When a (110)-oriented surface of silver chloride (P42/mnm) (d_slab = 17.5 Å) is calculated with PBEsol (remark: doubtful: the cells may differ in a second way, such as a distortion that only some of them made, so their differences needn't come from the stated change), the surface formation energy is 0.1 J/m².

When a two-dimensional structure of Sn2GeS2Se4 is calculated with PBEsol, the electron affinity (EA) is 5.5 eV.

We ran r2SCAN on Ba3NiO4 (R-3c) and found that its maximum local spin moment is 1.373 Bohr magnetons.

We ran DD-PBE0 on a neutral missing cesium atom in Cs2KMoF6 (Fm-3m) (30-site supercell) and found that its calculated largest gap near EF is 3.907 eV, its calculated HOMO-LUMO energy gap ΔEHL is 0.000 eV, its total spin magnetic moment of the cell is 8 Bohr magnetons and its maximum local spin moment is 2.023 Bohr magnetons.

We ran r2SCAN on a (100)-oriented surface of KGdPdO3 (C2/m) (d_slab = 6.3 Å) and found that its maximum local spin moment is 6.747 Bohr magnetons.

When a neutral missing potassium atom in KRuO3 (R-3) (70-atom supercell, referenced to the pure elements) is calculated with PBEsol, the formation energy is 2.5 eV.

We ran HSE06 on the (110) surface of Ir2Ni5Ga (Fmmm) (8.3 Å film) and found that its E_vac − EF is 5.1 eV.

We ran HSE06 on RuNiGaAl (Pmmm) and found that its mean density of states in a window of roughly ±0.4 eV centred on EF is 0.182 states/eV per atom.

We ran PBEsol on the (110) surface of TaRh2Al (P4/mmm) (4.1 Å film) and found that its surface formation energy is 2.6 J/m².

We ran r2SCAN on Ba2RaAl3Si3H3 (R3) and found that its hole conductivity effective mass (directional harmonic mean) is 0.750 m0, its median energy of optical transitions is 3.096 eV and its mixing energy relative to RaAlSiH and BaAlSiH in the P3m1 structure is 2.149 meV atom⁻¹.

When FeNiRh4S8 (F-43m) is calculated with MACE-MPA-0 (machine-learned potential), the volume is 16 Å^3/atom.

We ran r2SCAN+D3(BJ) on substitutional mercury on the gallium site (site 2 of 4) in Ga4Al4TeSe7 (P3m1) (site fraction 1/16) and found that its energy of substitution is 1.5 eV.

When SrBiO3 (C2/c) is calculated with vdW-DF-cx, the calculated largest gap near EF is 0.690 eV and the calculated HOMO-LUMO energy gap ΔEHL is 0.690 eV.

When a (11-20)-oriented surface of KScO2 (P63/mmc) (d_slab = 6.4 Å) is calculated with r2SCAN, the electron affinity (EA) is 0.7 eV.

When the neutral nitrogen interstitial in Cu2RhSe4 (P2/m) (28-atom supercell, referenced to the pure elements) is calculated with BEEF-vdW (remark: doubtful: it includes the strain energy of another functional's geometry), the formation energy is 2.9 eV.

We ran PBEsol on the (010) surface of B5P2AsSb2 (Imm2) (5.1 Å film) (remark: doubtful: the cells may differ in a second way, such as a distortion that only some of them made, so their differences needn't come from the stated change) and found that its surface formation energy is 1.5 J/m².

When a (11-20)-oriented surface of MoNi2Si3 (R3m) (d_slab = 5.6 Å) is calculated with PBEsol, the surface formation energy is 2.1 J/m².

When a (100)-oriented surface of CdZn4SeTe4 (Imm2) (d_slab = 6.4 Å) is calculated with HSE06, the calculated energy band gap is 2.6 eV.

When substitutional titanium on the hafnium site in HfZr3STe7 (P3m1) (site fraction 1/4) is calculated with r2SCAN+D3(BJ), the lattice parameter a is 3.927 Å, the c-axis lattice parameter is 26.58 Å, the mean distance between the dopant and its 6 nearest neighbours is 2.805 Å and the volume change per atom is -0.714 %.

We ran HISS on GaAlAs2 (Cm) and found that its mean density of states in a window of roughly ±0.4 eV centred on EF is 0.279 states/eV per atom.

We ran PET-MAD-S 1.6 (machine-learned potential) on Sc8Sn3GeN2 (Amm2) and found that its E_f is -1.2 eV/atom.

When Sr2AcYO4I2 (Amm2) is calculated with PBEsol (remark: doubtful: the cell and its end members may not have kept one structure), the mixing energy relative to SrAcO2I and SrYO2I in the I4mm structure is -2.691 meV atom⁻¹.

When a neutral missing indium atom (12-fold site) in Y3AgIn5 (P31m) (27-atom supercell, referenced to the pure elements) is calculated with r2SCAN+SOC (remark: doubtful: it includes the strain energy of another functional's geometry), the formation energy is 1.3 eV.

We ran r2SCAN on a (001)-oriented surface of ruthenium dinitride (Pnnm) (d_slab = 4.0 Å) and found that its calculated energy band gap is 0.0 eV.